DFT results

Formula; Symmetry; Case; Theory; Remark; Result; lab value
SrCa₂Au; Pnma, orthorhombic; (010) surface plane, film 5.0 angstroms in thickness; DFT (PBEsol); -; WF 2.60 eV; -
Y2Zn2Al; P4/mbm; (100) surface, 6.9 Å film; r2SCAN+rVV10; -; specific surface energy 1.41 J/m2; -
VPt₄SSe₉; P3m1, trigonal; Te(Se) center (site 8 of 9), 1/27 substitution; rVV10; doubtful: the cells may differ in a second way, such as a distortion that only some of them made, so their differences needn't come from the stated change; "density of states within about 0.4 eV of the Fermi energy 0.377 states/eV per atom; spin polarisation of the electronic states near the Fermi level 45.14 %; net spin magnetic moment per cell 4.098 μB; largest atomic spin magnetic moment 1.522 μB"; -
Sr₃MgHf₂Zr₂Sb₈; C2/m, monoclinic; -; DFT (r2SCAN); -; E_mix (ref. Mg₂HfZrSb₄ and Sr₂HfZrSb₄, both P2/m) 23.71 meV/atom; -
Ca₂PF; Pmmn, orthorhombic; -; optB88-vdW; -; ΔH_f -2.44 eV/atom; -
Ni₅GeAs; P4/mmm, tetragonal; -; HSEsol; -; density of states within about 0.4 eV of the Fermi energy 0.387 states/eV per atom; -
CoFe; Cmme, orthorhombic; -; DFT-LDA; -; magnetic moment per atom 2.02 μB/atom; CoFe (CsCl type (B2), Pm-3m): saturation moment per atom = 2.35 μB (atomically ordered)
Y₂CoNiO₆; R3̄, rhombohedral; Va(Co)⁰ center, supercell size: 40 atoms; r2SCAN+rVV10; -; "net spin magnetic moment per cell 7 μB; largest atomic spin magnetic moment 1.521 μB"; -
In₂CoNiSb₂; R3m, rhombohedral; (112̄0) surface plane, film 8.7 angstroms in thickness; HSE12; -; calculated energy band gap 0.00 eV; -
Hf4NbCN4; R3m; neutral H interstitial, 30-atom cell, from the pure elements; DFT (r2SCAN); -; formation enthalpy 1.42 eV; -
Pd3Au2Al; Cmmm; (010) surface, 12.4 Å film; DFT-LDA; doubtful: it includes the strain energy of another functional's geometry; specific surface energy 2.01 J/m2; -
Mg₂Cd₃S₃Te₂; R3m, rhombohedral; (112̄0) surface plane, film 8.5 angstroms in thickness; hybrid DFT (HSE06); -; E_vac − E_CBM 3.61 eV; -
Nb₃VRu₄; P4/mmm, tetragonal; Va(Nb)⁰ center (12-fold site), 32-atom host supercell, chemical potentials taken from the elemental phases; hybrid DFT (HSE06); doubtful: it includes the strain energy of another functional's geometry; formation enthalpy 2.46 eV; -
SrCu₂GeS₄; P3₂21, trigonal; Srᵢ⁰ center, supercell size: 24 atoms; hybrid DFT (HSE06); -; "calculated largest E_g near the Fermi energy 1.931 eV; calculated electronic gap between occupied and empty levels 1.931 eV"; undoped SrCu2GeS4 (trigonal): band gap = 2.8 eV
stannite-type CuMn₂InSe₄; -; Fe(Mn) center, 1/8 substitution; mBEEF; -; "net spin magnetic moment per cell 1 μB; largest atomic spin magnetic moment 4.368 μB"; -
Cs₃TcO₄; I4̄2m, tetragonal; -; SG4; -; calculated energy band gap 0.86 eV; -
WC-type niobium mononitride; -; Ag(Nb) center, 1/27 substitution; r2SCAN+SOC; doubtful: the average over energy may be far from the value at the Fermi level itself, and can even change the other way; density of states within about 0.4 eV of the Fermi energy 0.133 states/eV per atom; -
YAgS₂; P2/m, monoclinic; (100) surface plane, film 19.4 angstroms in thickness; hybrid DFT (HSE06); -; "mean distance to the closest neighbouring atom 2.567 Å; slab thickness between the outermost nuclei 18.15 Å; shortest interatomic distance d_min 2.487 Å"; -
Ga₅AlP₅Sb; Pmm2, orthorhombic; -; TASK; -; "calculated largest E_g near the Fermi energy 1.494 eV; calculated electronic gap between occupied and empty levels 1.494 eV"; -
Ti₂SnO₆; P3̄1m, trigonal; (101̄0) surface plane, film 13.0 angstroms in thickness; DFT (PBEsol); -; E_vac − E_CBM 4.92 eV; -
RhPt₅; -; (100)-oriented film, thickness ≈ 10 Å, Ni substituted for the outermost Pt; hybrid DFT (HSE06); -; magnetic moment per atom 0.80 μB/atom; -
Fe₅Pd₇; C2/m, monoclinic; (100) surface plane, film 6.6 angstroms in thickness; DFT-LDA; doubtful: it includes the strain energy of another functional's geometry; specific surface energy 2.64 J/m2; -
Sr₂Au₂Sb; C2/m, monoclinic; Va(Sb)⁰ center, supercell size: 30 atoms; hybrid DFT (HSE06); -; density of states within about 0.4 eV of the Fermi energy 0.330 states/eV per atom; -
Ba₂GaSnAs; P2₁/m, monoclinic; (010) surface plane, film 4.6 angstroms in thickness; HSE12; -; calculated minimum direct band gap 1.633 eV; -